{"compound": "CBTS", "space_group": "#152", "system": "p-type conduction", "method": "r²SCAN with spin–orbit coupling", "remark": "The undoped crystal's own electrons and holes change the coefficient by 10 μV/K or more up to 10¹⁹ per cm³ at 900 K, and the second set's often at heavier doping and lower temperature too. Those values, of which some even have their sign reversed, hang on the gap, and on giving electrons and holes the same relaxation time. r2SCAN usually makes a gap too narrow. HSE06 gives these bands a gap of 1.60 eV", "absolute Seebeck coefficient S(T = 900 K) at doping level N = 1e+18 cm⁻³ [uV/K]": -75}
{"compound": "Ba3AlSb3", "space_group": "#64", "system": "CB electrons", "method": "r²SCAN with spin–orbit coupling", "remark": "The undoped crystal's own electrons and holes change the coefficient by 10 μV/K or more up to 10¹⁸ per cm³ at 600 K and up to 10¹⁹ at 900 K, and the second set's often at heavier doping and lower temperature too. Those values hang on the gap, and on giving electrons and holes the same relaxation time. r2SCAN usually makes a gap too narrow. HSE06 gives these bands a gap of 0.80 eV", "absolute Seebeck coefficient S(T = 900 K) at doping level N = 1e+21 cm⁻³ [uV/K]": -85}
{"compound": "TiSe5", "space_group": "Cmcm", "system": "holes", "method": "r²SCAN with spin–orbit coupling", "remark": "The undoped crystal's own electrons and holes change the coefficient by 10 μV/K or more up to 10¹⁹ per cm³ at 300 K, up to 10¹⁹ at 600 K and up to 10²⁰ at 900 K, and the second set's often at heavier doping and lower temperature too. Those values, of which some even have their sign reversed, hang on the gap, and on giving electrons and holes the same relaxation time. r2SCAN usually makes a gap too narrow", "absolute Seebeck coefficient S(T = 900 K) at doping level N = 1e+18 cm⁻³ [uV/K]": 0}
{"compound": "SrP8N14", "space_group": "#63", "system": "p-type conduction", "method": "r²SCAN with spin–orbit coupling", "absolute Seebeck coefficient S(T = 900 K) at doping level N = 1e+18 cm⁻³ [uV/K]": 740, "absolute Seebeck coefficient S(T = 900 K) at doping level N = 1e+19 cm⁻³ [uV/K]": 542, "absolute Seebeck coefficient S(T = 900 K) at doping level N = 1e+20 cm⁻³ [uV/K]": 344, "absolute Seebeck coefficient S(T = 900 K) at doping level N = 1e+21 cm⁻³ [uV/K]": 150}
{"compound": "Zn3(AsO4)2·8H2O", "space_group": "#12", "system": "p-type conduction", "method": "HSE06 with spin–orbit coupling", "remark": "The holes are so heavy that they may hop rather than move in bands, which the calculation assumes", "absolute Seebeck coefficient S(T = 900 K) at doping level N = 1e+18 cm⁻³ [uV/K]": 816, "absolute Seebeck coefficient S(T = 900 K) at doping level N = 1e+19 cm⁻³ [uV/K]": 618, "absolute Seebeck coefficient S(T = 900 K) at doping level N = 1e+20 cm⁻³ [uV/K]": 420, "absolute Seebeck coefficient S(T = 900 K) at doping level N = 1e+21 cm⁻³ [uV/K]": 225}
{"compound": "TeSe", "space_group": "P1", "system": "electrons", "method": "r²SCAN with spin–orbit coupling", "remark": "The undoped crystal's own electrons and holes change the coefficient by 10 μV/K or more up to 10¹⁸ per cm³ at 600 K and up to 10¹⁹ at 900 K, and the second set's often at heavier doping and lower temperature too. Those values hang on the gap, and on giving electrons and holes the same relaxation time. r2SCAN usually makes a gap too narrow. HSE06 gives these bands a gap of 0.86 eV", "absolute Seebeck coefficient S(T = 900 K) at doping level N = 1e+18 cm⁻³ [uV/K]": -16}
{"compound": "NbNiTe5", "space_group": "Cmcm", "system": "electrons", "method": "HSE06 with spin–orbit coupling", "absolute Seebeck coefficient S(T = 900 K) at doping level N = 1e+18 cm⁻³ [uV/K]": -2, "absolute Seebeck coefficient S(T = 900 K) at doping level N = 1e+19 cm⁻³ [uV/K]": -2, "absolute Seebeck coefficient S(T = 900 K) at doping level N = 1e+20 cm⁻³ [uV/K]": -2, "absolute Seebeck coefficient S(T = 900 K) at doping level N = 1e+21 cm⁻³ [uV/K]": -2}
{"compound": "octalithium plumbate", "space_group": "#148", "system": "p-type conduction", "method": "HSE06 with spin–orbit coupling", "absolute Seebeck coefficient S(T = 900 K) at doping level N = 1e+18 cm⁻³ [uV/K]": 883, "absolute Seebeck coefficient S(T = 900 K) at doping level N = 1e+19 cm⁻³ [uV/K]": 685, "absolute Seebeck coefficient S(T = 900 K) at doping level N = 1e+20 cm⁻³ [uV/K]": 487, "absolute Seebeck coefficient S(T = 900 K) at doping level N = 1e+21 cm⁻³ [uV/K]": 288}
{"compound": "antimony selenide", "space_group": "#12", "system": "p-type conduction", "method": "HSE06 with spin–orbit coupling", "absolute Seebeck coefficient S(T = 900 K) at doping level N = 1e+18 cm⁻³ [uV/K]": 66}
{"compound": "Ba2LaSnS5", "space_group": "#36", "system": "CB electrons", "method": "HSE06 with spin–orbit coupling", "absolute Seebeck coefficient S(T = 900 K) at doping level N = 1e+20 cm⁻³ [uV/K]": 5}
{"compound": "lead telluride", "space_group": "#194", "system": "p-type conduction", "method": "HSE06 with spin–orbit coupling", "absolute Seebeck coefficient S(T = 900 K) at doping level N = 1e+18 cm⁻³ [uV/K]": 2}
{"compound": "BaRh2Si9", "space_group": "#15", "system": "p-type conduction", "method": "HSE06 with spin–orbit coupling", "absolute Seebeck coefficient S(T = 900 K) at doping level N = 1e+18 cm⁻³ [uV/K]": 95}
{"compound": "SrInF5", "space_group": "#15", "system": "p-type conduction", "method": "HSE06 with spin–orbit coupling", "absolute Seebeck coefficient S(T = 900 K) at doping level N = 1e+18 cm⁻³ [uV/K]": 826, "absolute Seebeck coefficient S(T = 900 K) at doping level N = 1e+19 cm⁻³ [uV/K]": 628, "absolute Seebeck coefficient S(T = 900 K) at doping level N = 1e+20 cm⁻³ [uV/K]": 430, "absolute Seebeck coefficient S(T = 900 K) at doping level N = 1e+21 cm⁻³ [uV/K]": 232}
{"compound": "ordered Na0.5Li1.5Si3", "space_group": "#62", "system": "CB electrons", "method": "HSE06 with spin–orbit coupling", "absolute Seebeck coefficient S(T = 900 K) at doping level N = 1e+18 cm⁻³ [uV/K]": 8}
{"compound": "CuAuTeSe3", "space_group": "#11", "system": "p-type conduction", "method": "HSE06 with spin–orbit coupling", "absolute Seebeck coefficient S(T = 900 K) at doping level N = 1e+18 cm⁻³ [uV/K]": -23}
{"compound": "ZrCuGeAs", "space_group": "#129", "system": "p-type conduction", "method": "r²SCAN with spin–orbit coupling", "remark": "The undoped crystal's own electrons and holes change the coefficient by 10 μV/K or more up to 10²¹ per cm³ at 300 K, up to 10²¹ at 600 K and up to 10²¹ at 900 K, and the second set's often at heavier doping and lower temperature too. Those values, of which some even have their sign reversed, hang on the overlap, and on giving electrons and holes the same relaxation time. r2SCAN can close a real gap", "absolute Seebeck coefficient S(T = 900 K) at doping level N = 1e+21 cm⁻³ [uV/K]": 9}
{"compound": "Li3CuO3", "space_group": "#136", "system": "p-type conduction", "method": "HSE06 with spin–orbit coupling", "remark": "The holes are so heavy that they may hop rather than move in bands, which the calculation assumes", "absolute Seebeck coefficient S(T = 900 K) at doping level N = 1e+18 cm⁻³ [uV/K]": 890, "absolute Seebeck coefficient S(T = 900 K) at doping level N = 1e+19 cm⁻³ [uV/K]": 692, "absolute Seebeck coefficient S(T = 900 K) at doping level N = 1e+20 cm⁻³ [uV/K]": 494, "absolute Seebeck coefficient S(T = 900 K) at doping level N = 1e+21 cm⁻³ [uV/K]": 295}
{"compound": "LiLaGe2", "space_group": "#62", "system": "p-type conduction", "method": "r²SCAN with spin–orbit coupling", "remark": "The undoped crystal's own electrons and holes change the coefficient by 10 μV/K or more up to 10²¹ per cm³ at 300 K, up to 10²¹ at 600 K and up to 10²¹ at 900 K, and the second set's often at heavier doping and lower temperature too. Those values, of which some even have their sign reversed, hang on the overlap, and on giving electrons and holes the same relaxation time. r2SCAN can close a real gap. HSE06 gives these bands no gap", "absolute Seebeck coefficient S(T = 900 K) at doping level N = 1e+18 cm⁻³ [uV/K]": -6, "absolute Seebeck coefficient S(T = 900 K) at doping level N = 1e+19 cm⁻³ [uV/K]": -6, "absolute Seebeck coefficient S(T = 900 K) at doping level N = 1e+21 cm⁻³ [uV/K]": -5}
{"compound": "hexagonal GST-147", "space_group": "#164", "system": "p-type conduction", "method": "r²SCAN with spin–orbit coupling", "remark": "The undoped crystal's own electrons and holes change the coefficient by 10 μV/K or more up to 10¹⁸ per cm³ at 300 K, up to 10¹⁹ at 600 K and up to 10²⁰ at 900 K, and the second set's often at heavier doping and lower temperature too. Those values hang on the gap, and on giving electrons and holes the same relaxation time. r2SCAN usually makes a gap too narrow. HSE06 gives these bands a gap of 0.10 eV", "absolute Seebeck coefficient S(T = 900 K) at doping level N = 1e+18 cm⁻³ [uV/K]": 64, "absolute Seebeck coefficient S(T = 900 K) at doping level N = 1e+19 cm⁻³ [uV/K]": 100}
{"compound": "BaBi2O5", "space_group": "#63", "system": "p-type conduction", "method": "HSE06 with spin–orbit coupling", "absolute Seebeck coefficient S(T = 900 K) at doping level N = 1e+18 cm⁻³ [uV/K]": -7, "absolute Seebeck coefficient S(T = 900 K) at doping level N = 1e+19 cm⁻³ [uV/K]": -2}
{"compound": "PrZn3P3", "space_group": "#194", "system": "CB electrons", "method": "DFT-HSE06", "absolute Seebeck coefficient S(T = 900 K) at doping level N = 1e+19 cm⁻³ [uV/K]": -277, "absolute Seebeck coefficient S(T = 900 K) at doping level N = 1e+20 cm⁻³ [uV/K]": -272, "absolute Seebeck coefficient S(T = 900 K) at doping level N = 1e+21 cm⁻³ [uV/K]": -103}
{"compound": "Rb2SnAs2", "space_group": "#72", "system": "p-type conduction", "method": "HSE06 with spin–orbit coupling", "absolute Seebeck coefficient S(T = 900 K) at doping level N = 1e+18 cm⁻³ [uV/K]": 727, "absolute Seebeck coefficient S(T = 900 K) at doping level N = 1e+19 cm⁻³ [uV/K]": 529, "absolute Seebeck coefficient S(T = 900 K) at doping level N = 1e+20 cm⁻³ [uV/K]": 334, "absolute Seebeck coefficient S(T = 900 K) at doping level N = 1e+21 cm⁻³ [uV/K]": 156}
{"compound": "α-cesium bifluoride", "space_group": "#140", "system": "p-type conduction", "method": "HSE06 with spin–orbit coupling", "absolute Seebeck coefficient S(T = 900 K) at doping level N = 1e+18 cm⁻³ [uV/K]": 865, "absolute Seebeck coefficient S(T = 900 K) at doping level N = 1e+19 cm⁻³ [uV/K]": 667, "absolute Seebeck coefficient S(T = 900 K) at doping level N = 1e+20 cm⁻³ [uV/K]": 469, "absolute Seebeck coefficient S(T = 900 K) at doping level N = 1e+21 cm⁻³ [uV/K]": 274}
{"compound": "ScAl3C3", "space_group": "#194", "system": "CB electrons", "method": "r²SCAN with spin–orbit coupling", "remark": "The undoped crystal's own electrons and holes change the coefficient by 10 μV/K or more up to 10¹⁹ per cm³ at 600 K and up to 10²⁰ at 900 K, and the second set's often at heavier doping and lower temperature too. Those values hang on the gap, and on giving electrons and holes the same relaxation time. r2SCAN usually makes a gap too narrow. HSE06 gives these bands a gap of 0.74 eV", "absolute Seebeck coefficient S(T = 900 K) at doping level N = 1e+18 cm⁻³ [uV/K]": -58}